DFT results

GFN1-xTB (tight binding) run on Pb3HgTe4 (Cmmm) finished: compression modulus = 87 GPa
rVV10 run on GeSSe (P21/c) finished: compression modulus = 18 GPa
PBEsol run on tetragonal FePdNi (I4mm) finished: compression modulus = 206 GPa
PBEsol run on rhombohedral Pb2MgSn2S5 (R-3m) finished: compression modulus = 63 GPa
PET-OMAD-S (machine-learned potential) run on monoclinic Nb2Zr4B3C (C2) finished: compression modulus = 147 GPa
PET-OMAD-S (machine-learned potential) run on CaMg2PAs (P3m1) finished: compression modulus = 53 GPa
PBEsol run on cubic LaScAl2 (Fm-3m) finished: compression modulus = 64 GPa
PBEsol run on tetragonal Hf2GeC (P4/mmm) finished: compression modulus = 169 GPa